formula & symmetry & system & method & remark & highest-frequency Γ mode without LO–TO splitting [1/cm] \\
\hline
LaYPt$_2$ & Amm2 & -0.8% (001) biaxial strain & HSE & without LO-TO splitting & 152 \\
ScAl2CNO & R-3m & +3% uniaxial strain along [11-20], other dimensions held & GGA-PBEsol & without LO-TO splitting & 731 \\
SrRhSi & P4/nmm & - & GGA-PBEsol & without LO-TO splitting & 356 \\
HgSb$_2$ & I4$_1$22 & - & HSE & without LO-TO splitting & 180 \\
BaZnOSe & P6$_3$mc & in the BaZnOS lattice & r²SCAN & without LO-TO splitting & 619 \\
BeCu$_2$SiS$_4$ & I$\bar{4}$2m & +3% biaxial strain parallel to (100), zero out-of-plane strain & r²SCAN+D4 & without LO-TO splitting & 545 \\
alpha-MgCl$_2$ & - & shear strain of +1.8% between the [1$\bar{1}$00] and [11$\bar{2}$0] directions & PBEsol+D3 & without LO-TO splitting & 362 \\
KNS$_3$ & R3m & - & HSE & without LO-TO splitting & 856 \\
Cu4HgO5 & I4/m & - & r²SCAN & without LO-TO splitting & 728 \\
blue gold (AuIn$_2$) & - & +0.75% uniaxial deformation along [110] & HSE & without LO-TO splitting & 118 \\
Sr$_2$SeI$_2$ & P$\bar{3}$m1 & in the Sr$_2$TeI$_2$ lattice & rVV10 & without LO-TO splitting & 148 \\
AgGaGe5 & P4/mmm & - & MACE-MPA-0 (machine-learned potential) & without LO-TO splitting & 134 \\
K5AuO2S & P4/mmm & - & r²SCAN & without LO-TO splitting & 612 \\
In2AlAsSb2 & P3m1 & -1% biaxial strain in the (0001) plane & PET-OMat-S (machine-learned potential) & without LO-TO splitting & 331 \\
montroydite (HgO) & Pnma & +3.38% shear strain between [100] and [001] & HSE06+D3 & without LO-TO splitting & 621 \\
MgZr$_3$N & Pmmm & P = 8 GPa & HSE & without LO-TO splitting & 627 \\
Cu$_3$AsTe$_4$ & I$\bar{4}$2m & +2% uniaxial deformation along [100] & r²SCAN & without LO-TO splitting & 192 \\
Sr$_2$CuZnO$_4$ & P4/mmm & +2% biaxial strain parallel to (001), zero out-of-plane strain & GGA-PBEsol & without LO-TO splitting & 741 \\
Mg2ScCu & F-43m & - & MACE-MPA-0 (machine-learned potential) & without LO-TO splitting & 276 \\
Hf$_2$V$_3$Ni & R$\bar{3}$m & - & r²SCAN & without LO-TO splitting & 310 \\
Cu$_2$MnSiSe$_4$ & I$\bar{4}$2m & in the Cu$_2$CdSiSe$_4$ lattice & LC-ωPBE & without LO-TO splitting & 447 \\
chalcopyrite AgAlSe2 & I-42d & +2% uniaxial strain along [001] & HSE & without LO-TO splitting & 360 \\
ordered MgS$_{0.5}$Se$_{0.5}$ & P$\bar{4}$m2 & +1% (100) biaxial strain & r²SCAN & without LO-TO splitting & 332 \\
Pb$_2$Sn$_2$SSe$_3$ & Pmm2 & +0.75% uniaxial deformation along [010] & GGA-PBEsol & without LO-TO splitting & 181 \\
YPtAuAg & I-4m2 & +1% uniaxial strain along [001], other dimensions held & r²SCAN & without LO-TO splitting & 183 \\
NbRuCo$_2$ & P4/mmm & in the VRuCo$_2$ lattice & HSE12s & doubtful; without LO-TO splitting & 414 \\
GeSi$_5$ & P3m1 & - & GGA-PBEsol & without LO-TO splitting & 498 \\
Sr$_2$Si$_3$GeO$_{10}$ & P$\bar{1}$ & in the Ca$_2$Si$_3$GeO$_{10}$ lattice & r²SCAN & without LO-TO splitting & 1027 \\
InGa3Al2Sb6 & C222 & - & r²SCAN & without LO-TO splitting & 311 \\
Hg5S3SeTe & Imm2 & - & r²SCAN & without LO-TO splitting & 247 \\
Mg3Hg2Te5 & R3m & at 1 GPa & r²SCAN & without LO-TO splitting & 279 \\
ordered Sn$_{0.25}$Ge$_{0.375}$Si$_{0.375}$ & R3m & - & r²SCAN & without LO-TO splitting & 426 \\